r²SCAN run on tetragonal Sr2Zn5Si3 (P4mm) finished: rigidity modulus = 50 GPa, Young's modulus (Y) = 121 GPa
r²SCAN run on tetragonal Cu2HgSnS4 (I-42m) finished: rigidity modulus = 25 GPa, Young's modulus (Y) = 66 GPa
r2SCAN+rVV10 run on tetragonal Ca8P5Se (I-4) finished: rigidity modulus = 32 GPa, Young's modulus (Y) = 80 GPa
r²SCAN run on tetragonal TiPt8 (I4/mmm) finished: rigidity modulus = 91 GPa, Young's modulus (Y) = 245 GPa
r²SCAN run on triclinic LaNbO3(TeO3) (P-1) finished: rigidity modulus = 42 GPa, Young's modulus (Y) = 110 GPa
r2SCAN+rVV10 run on weberite-type Y3TaO7 (C2221) finished: rigidity modulus = 88 GPa, Young's modulus (Y) = 221 GPa
r²SCAN run on cubic WZn3 (Pm-3m) finished: rigidity modulus = 94 GPa, Young's modulus (Y) = 237 GPa
GGA-PBEsol run on monoclinic Sc3Se2S2 (C2/m) finished: rigidity modulus = 47 GPa, Young's modulus (Y) = 114 GPa